DFT results

| formula | symmetry | theory | result |
|---|---|---|---|
| MgPa<sub>2</sub>O<sub>6</sub> | #71 | HSE06 | calculated bandgap 4.5 eV |
| ordered Cd<sub>0.5</sub>Zn<sub>0.5</sub>O | #31 | a switching path (energies and Berry phases in r²SCAN) | ideal polarisation reversal field 9.5 MV/cm |